HSE gives ordered In$_{0.8}$Ga$_{0.2}$P$_{0.6}$As$_{0.4}$ (Imm2) a volume of 25.4 Å³ per atom.
HSEsol predicts that YScZr$_{6}$Cu$_{4}$ intermetallic (I4mm) has a volume of 19.5 Å³ per atom.
GFN1-xTB (tight binding) gives ordered PbS$_{0.25}$Se$_{0.5}$Te$_{0.25}$ (Cmmm) an energy relative to the P2/m order of -42.76 meV/atom.
r²SCAN gives ordered Hf$_{3}$Al$_{0.5}$Ga$_{0.5}$N (Amm2) a volume of 16.4 Å³ per atom.
HSE predicts that Cd1 Mo1 O6 Sr2 (Fm-3m) (remark: doubtful: it includes the strain energy of another functional's geometry) has a formation energy of -2.22 eV per atom.
SG4 gives Ba$_{4}$PtP (barium platinum phosphide) (P2/m) a density of states within about 0.2 eV of the Fermi level of 0.674 states/eV per atom.
PET-OMat-S (machine-learned potential) predicts that CoAg$_{2}$AuIn$_{2}$ intermetallic (P3m1) has a formation energy of 0.08 eV per atom.
r²SCAN predicts that CrCo$_{7}$ intermetallic (P-6m2) (remark: doubtful) has a calculated band gap of 0.00 eV.
PBEsol+U+D3(BJ) predicts that YSc$_{2}$ZnN (yttrium scandium zinc nitride) (P4/mmm) has a lowest optical phonon at the zone centre (negative if imaginary) of 106.9 cm⁻¹.
GGA-PBEsol predicts that U$_{2}$W intermetallic (I4/mmm) has a volume of 18.5 Å³ per atom.
SevenNet-l3i5 (machine-learned potential) gives Co$_{2}$Ni$_{2}$PtAl$_{5}$ intermetallic (P2/m) a lowest optical phonon at the zone centre (negative if imaginary) of 72.71 cm⁻¹.
r²SCAN predicts that In2Ga2PSb3 (P3m1) has a volume of 29.8 Å³ per atom.
HSE predicts that WPt2Al4 (R-3m) has a volume of 15.6 Å³ per atom.
GGA-PBEsol gives Bi2 P1 Sc3 (P-3m1) a calculated band gap of 0.00 eV.
r²SCAN predicts that Mn$_{3}$Co$_{3}$Al$_{5}$Ge (manganese cobalt aluminum germanide) (Cmm2) has a density of 6.073 g/cm³, a mean distance to the nearest neighbour of 2.483 Å, a lattice constant a of 3.930 Å, a lattice constant b of 11.79 Å, a lattice constant c of 6.478 Å and a mean distance from the Mn site to its 14 nearest neighbours of 2.773 Å.
GGA-PBEsol gives Zr2As2Te (Immm) a volume of 24.9 Å³ per atom.